Calculated properties

HSE06 hybrid DFT run on Gd2OSe2 (space group Pnma) finished: theoretical least direct gap = 2.50 eV
r2SCAN+rVV10 run on PtAlSe4 (space group P2/m) finished: unscreened plasma energy of free electrons = 3.34 eV, least unscreened plasma energy over polarisations = 0.98 eV, lowest plasmon = 20.06 eV, interband onset = 0.30 eV, sunlight absorbed by an opaque piece = 58 %, daylight through a 10 nm film = 40 %